Computed values

With SevenNet-l3i5 (machine-learned potential), we obtain for Mg4CdS4Te in I4/m a bulk modulus B of 68 GPa. With DFT-PBEsol, we obtain for Ag$_2$Cu$_3$ in R$\bar{3}$m (lattice fixed to that of Rh$_2$Cu$_3$) a bulk modulus B of 230 GPa. With SevenNet-0 (machine-learned potential), we obtain for Sr2HfBiO6 in P-1, No. 2 a bulk modulus B of 130 GPa. With DFT-HSE06, we obtain for GaNiZr in P6$_3$/mmc a bulk modulus B of 143 GPa.